harmonic transition-state theory on RPBE//rev-vdW-DF2 run on elementary step HCHO* → CH2* + O* on O-covered Mo(110) with 10.7 preadsorbed O atoms per nm², supercell area of 1.12 nm² (remark: the layer has a lower arrangement that the search missed) finished: log10(k_f/s⁻¹) at 200 °C = 3.4, log10(k_f/s⁻¹) at 300 °C = 5.1, log10(k_f/s⁻¹) at 400 °C = 6.3
harmonic transition-state theory on rev-vdW-DF2 run on reaction Si2H6* → 2 SiH3* on Rh(211) precovered with 1.7 hfac per nm², 1.78 nm² cell, hfac: hexafluoroacetylacetonate (remark: this method missed its lab check on clean surfaces' barriers; an adsorbed state may be short-lived; only a state on top of the layer, and a chemisorbed one may have been missed; it may split as it lands; the layer has a lower arrangement that the search missed; the layer rearranges into a higher form than its reference, and a lower one may exist; the search may have missed a lower arrangement of the layer; the path may rise further; only an estimate, as no saddle converged) finished: log10(k_f/s⁻¹) at 200 °C = 9.2, log10(k_f/s⁻¹) at 300 °C = 9.7, log10(k_f/s⁻¹) at 400 °C = 10.0
harmonic transition-state theory on RPBE//rev-vdW-DF2 run on the reaction Ir(cod)(Cp)* → Ir(Cp)* + cod* on Ir(111) precovered with 5.6 CO per nm², 1.61 nm² cell, cod: 1,5-cyclooctadiene (remark: the barrier may be too high, as the path starts above the reactants' lowest state; DFT didn't follow the whole path; may be too fast, as any rise to the separated fragments isn't counted; the reactant is unbound in this method, so this means little) finished: log10(k_f/s⁻¹) at 200 °C = -17.8, log10(k_f/s⁻¹) at 300 °C = -12.4, log10(k_f/s⁻¹) at 400 °C = -8.6
harmonic transition-state theory on r²SCAN+rVV10//rev-vdW-DF2 run on the reaction HCOOH* → HCOO* + H* on Ru(0001) precovered with 1.9 (Cp) per nm², 1.59 nm² cell (remark: the same calculation in rev-vdW-DF2 missed its lab check on clean surfaces' barriers) finished: log10(k_f/s⁻¹) at 200 °C = 13.0, log10(k_f/s⁻¹) at 300 °C = 13.1, log10(k_f/s⁻¹) at 400 °C = 13.1, log10 of the reverse rate constant in s⁻¹ at 300 °C, per site at unit coverages = -0.7